* Si0.5Ge0.5(100)-(2×1), with one H on each dimer atom, etch step (*GeH)(*Si)2SiH + F2(g) → (*GeH)(*Si)SiHF + *SiF (F2 breaking the Si-Si back bond), at the Si that starts bonded to H at 1.49, Si at 2.35, Si at 2.36 and Ge at 2.46 Å, whose 2.36 Å bond breaks, 1.22 nm² cell: r2SCAN+rVV10 (remark: one random arrangement of the alloy) zero-point correction to the reaction energy (from the separated reactants to the product) 0.08 eV
* bare bixbyite In2O3(111), ligand transfer O* + POCl3 → O-POCl2* + Cl*, which hands Cl to a top In atom (originally bonded to 5 O), 1.78 nm² cell: r2SCAN+rVV10 (remark: the ligand ends on another atom) zero-point correction to the reaction energy (from the separated reactants to the product) 0.05 eV
* hydroxylated α-cristobalite SiO2(101) (single silanols, 4.9 OH/nm²), reaction O-InMe2* + OH → O-InMe(OH)* + Me (ligand's substitution by a radical; following O-H* + InMe3 → O-InMe2* + CH4; the grafted In is bonded to one O and one OH of the surface), A_cell = 1.63 nm²: r2SCAN+rVV10 zero-point correction to the reaction energy (from the separated reactants to the separated products) -0.04 eV
* α-Al2O3(0001), hydroxylated, 15.3 bridging OH groups/nm², reaction O-AlMe(OiPr)* + O3 → O-Al(OiPr)(CH2-OOOH)* (oxidant's insertion; following O-H* + AlMe2(OiPr) → O-AlMe(OiPr)* + CH4; the grafted Al is bonded to one O and one OH of the surface), in-plane supercell area 1.37 nm²: r2SCAN+rVV10 (remark: other bonds change too) zero-point correction to the reaction energy (from the separated reactants to the product) 0.16 eV
* clean m-ZrO2(001), etch step *OH + *OH → *O + H2O(g) (H2O forming from OH and a neighbouring OH; once the site has reacted with 2 HBr), 1.07 nm² slab cell: r2SCAN+rVV10 (remark: the initial surface may have a lower form; the surface is metastable, as it has a lower form) zero-point correction to the reaction energy (to the separated products) -0.10 eV
* Ge(111), with one H on each top Ge atom, etch step Cl(g) → Cl (on its neighbour Ge), with the surface's Ge-Ge parted (the first reaction of Cl• near the Ge-Ge back bond of (*Ge)GeCl3; once the site has reacted with 2 HCl), 1.25 nm² cell: r2SCAN+rVV10 (remark: its electronic state is in doubt; without the halogen atom's spin-orbit coupling) zero-point correction to the reaction energy (from the separated reactants to the product) 0.03 eV
* amorphous HfO2 with 6.7 OH per nm², reaction O-H* + HfCp(NMe2)3 → O-Hf(C5H5)(NMe2)2* + HNMe2 (first ligand exchange), 1.19 nm² cell: r2SCAN+rVV10 (remark: one patch of a glass that a learned potential made) zero-point correction to the reaction energy (from the separated reactants to the separated products) 0.07 eV
* (0001)-oriented β-Si3N4 with a mixed surface termination of F (6.0 per nm²) and NH (6.0 per nm²), ligand transfer F* + Hhfac → hfac* + HF, which hands hfac to a top Si atom (originally bonded to 3 N and 1 F), 1.50 nm² slab cell: r2SCAN+rVV10 (remark: the product has a lower form) zero-point correction to the reaction energy (from the separated reactants to the separated products) -0.12 eV
* clean IrO2(110), etch step *Ir + *OH + HBr(g) → *Ir-Br + H2O(g) (HBr turning OH into H2O; once the site has reacted with 1 HBr), 1.20 nm² slab cell: r2SCAN+rVV10 zero-point correction to the reaction energy (from the separated reactants to the separated products) 0.01 eV
* amorphous phase of LaAlO3, reaction La-O + CH3OH → La-OCH3 + H-O of one molecule with one La-O bond, attack at the La of one LaO7 unit, on a typical 2.64 Å bond whose leaving O is linked to 2 Al and 1 La at 92° and 113° to it: r2SCAN+rVV10 (remark: a learned potential made the glass; other bonds change too; the attacked bond doesn't fully break) zero-point correction to the reaction energy (from the free gas and the empty glass) 0.14 eV
* bare (010) surface of β-Ga2O3, etch step *OH + *OH → *O + H2O(g) (H2O forming from OH and a neighbouring OH; once the site has reacted with 2 HCl), A_cell = 1.37 nm²: r2SCAN+rVV10 (remark: the initial surface may have a lower form; the surface is metastable, as it has a lower form) zero-point correction to the reaction energy (to the separated products) -0.11 eV